Calculated properties

compound	system	theory	remark	result
decomposition of surface-bound CH$_3$OH to surface-bound CH$_2$OH and H on Mo(110) with 3.6 coadsorbed PF$_3$ per nm²	supercell area of 1.12 nm²	harmonic transition-state theory on RPBE//rev-vdW-DF2	-	log10 of the forward rate constant in s⁻¹ (200 °C) 4.8; log10 of the forward rate constant in s⁻¹ (300 °C) 6.1; log10 of the forward rate constant in s⁻¹ (400 °C) 7.1; log10 of the backward rate constant in s⁻¹ (300 °C, per site at unit coverages) 2.7
elementary step CHCCHCHO* + O* → CHCCHCO* + OH* on Rh(100)	-	harmonic transition-state theory on r2SCAN+rVV10//rev-vdW-DF2	the same calculation in rev-vdW-DF2 missed its lab check on barriers	log10 of the forward rate constant in s⁻¹ (200 °C, per site at unit coverages) -2.3; log10 of the forward rate constant in s⁻¹ (300 °C, per site at unit coverages) 0.4; log10 of the forward rate constant in s⁻¹ (400 °C, per site at unit coverages) 2.3; log10 of the backward rate constant in s⁻¹ (300 °C, per site at unit coverages) 0.2
the reaction HCOO* → CO2* + H* on Ir(100)	-	harmonic transition-state theory on RPBE//rev-vdW-DF2	-	log10 of the forward rate constant in s⁻¹ (200 °C) 2.3; log10 of the forward rate constant in s⁻¹ (300 °C) 4.0; log10 of the forward rate constant in s⁻¹ (400 °C) 5.2; log10 of the backward rate constant in s⁻¹ (300 °C, per site at unit coverages) 6.0
reaction Ni(dmap)2* → Ni(dmap)* + dmap* on Al/Ni-terminated NiAl(110) precovered with 4.9 C2H5 per nm²	1.64 nm² cell, dmap: 1-dimethylamino-2-propoxide	harmonic transition-state theory on r2SCAN+rVV10//rev-vdW-DF2	the same calculation in rev-vdW-DF2 missed its lab check on clean surfaces' barriers; the layer rearranges into a higher form than its reference, and a lower one may exist; the saddle is mainly another motion than the bond's breaking; may be too fast, as any rise to the separated fragments isn't counted; DFT didn't follow the whole path	log10 of the forward rate constant in s⁻¹ (200 °C) 5.7; log10 of the forward rate constant in s⁻¹ (300 °C) 6.9; log10 of the forward rate constant in s⁻¹ (400 °C) 7.7
the reaction Ru(acac)2(CO)2* → Ru(acac)2(CO)* + CO* on Ru(10-15) precovered with 10.6 B per nm²	1.69 nm² cell, acac: acetylacetonate	harmonic transition-state theory on rev-vdW-DF2	this method missed its lab check on clean surfaces' barriers; the surface itself rearranges; the search may have missed a lower arrangement of the layer; DFT didn't follow the whole path; may be too fast, as any rise to the separated fragments isn't counted	log10 of the forward rate constant in s⁻¹ (200 °C) 5.5; log10 of the forward rate constant in s⁻¹ (300 °C) 6.9; log10 of the forward rate constant in s⁻¹ (400 °C) 7.9; log10 of the reaction probability per collision from the gas (300 °C) 0.0